Computed values

reaction PhEt* → cyclo[C(CHCH3)CHCHCHCHCH]* + H* on Mo(110), PhEt: ethylbenzene
functional: RPBE//rev-vdW-DF2
remark: not checked against measurements
ΔE$_{rxn}$ (species adsorbed separately): -0.30 eV

reaction Ru(PhEt)* + O* → Ru* + cyclo[C(CH2CH3)(O)CHCHCHCHCH]* on Ru(0001), PhEt: ethylbenzene
functional: RPBE//rev-vdW-DF2
remark: this method puts whole depositions too far uphill
ΔE$_{rxn}$ (species adsorbed separately): 1.53 eV